Simulation summary

AlPd2Ni3 (C2/m) by DFT-PBEsol → calculated electronic band gap 0.00 eV